compound & space group & functional & remark & result \\
\hline
cubic GaAs(111)A with a cubic CeO$_2$(111) overlayer, fit 3 & - & r2SCAN+rVV10 with HSE06 band edges & - & valence band offset (CeO$_2$ relative to GaAs) -2.64 eV; conduction band offset (CeO$_2$ relative to GaAs) -0.467 eV \\
orthorhombic BaPd(010)/cubic BeS(110) interface & - & r2SCAN+rVV10 with HSE06 band edges & this method failed a lab check: a barrier's change between two metals on one substrate & n-type SBH 0.352 eV; p-type SBH 3.73 eV \\
C49 ZrSi$_2$(001)/cubic Cu$_3$NbS$_4$(110) & - & r2SCAN+rVV10 & this method failed a lab check: work of separation & ideal work of separation 1.43 J/m2 \\
F-43m InP(110) on R-3c LaAlO3(11-20) & - & r2SCAN+rVV10 & - & ideal work of separation 0.901 J/m2; minimum atom–atom distance between film and substrate 2.15 Å; interface dipole potential 0.684 eV \\
tetragonal CoPt(001)/trigonal HfS$_2$(0001) & - & r2SCAN+rVV10 & this method failed a lab check: work of separation & ideal work of separation 1.40 J/m2 \\
In$_2$Sc$_5$Si & I4/mcm & r2SCAN meta-GGA & - & first-stage gravimetric Al uptake capacity 14.9 % \\
MoTeS/MoSTe heterobilayer & - & r2SCAN+rVV10 & unreliable, as it has next to no gap & binding energy between the layers 18.5 meV/Å²; interfacial distance 3.61 Å; interface dipole energy 0.439 eV \\
Fm-3m TiN(100) on Fm-3m TbN(100) & - & r2SCAN+rVV10 with HSE06 band edges & this method failed a lab check: a barrier's change between two metals on one substrate; 4f levels left out & n-type SBH -0.269 eV; p-type SBH 0.999 eV \\
Cu(111)–TaN-terminated TaN(11$\bar{2}$1) (ε-TaN structure) interface & - & r2SCAN+rVV10 & - & ideal work of separation 2.62 J/m2; W$_{ad}$ (capped at 2γ_metal) 2.62 J/m2; contact angle 65.5 deg; film–substrate separation 1.99 Å \\
hexagonal Ti$_2$AlC(0001)/orthorhombic BaZnOS(010) & - & r2SCAN+rVV10 & - & minimum atom–atom distance between film and substrate 2.42 Å; interface dipole potential 1.39 eV \\
Fm-3m VN(100) on Pnma Sb2Se3(101) & - & r2SCAN+rVV10 & this method failed a lab check: work of separation & ideal work of separation 0.654 J/m2 \\
cubic PdCu$_3$(110)/orthorhombic ScAlN$_2$(100) [wurtzite (11-20)], fit 4 & - & r2SCAN+rVV10 & this method failed a lab check: work of separation & ideal work of separation 2.14 J/m2 \\